DFT results

With HSE06-D3(BJ)//r2SCAN+rVV10, we obtain for the etch step (*Si)2(*SiCl)Si• + C2F6(g) → (*Si)2(*SiCl)SiF + CF3(CF2)(g) (the dangling bond taking F from C2F6) on Si(100)-(2×1), with one Cl on each dimer atom (1.18 nm² cell) (remark: not checked against measurements) an adsorption energy before reaction (negative if bound) of -0.19 eV, a reaction energy (from the separated reactants to the separated products) of -0.30 eV, a reaction energy (from the separated reactants to the adsorbed products, before desorption) of -0.49 eV and a desorption energy of the gaseous product of 0.20 eV.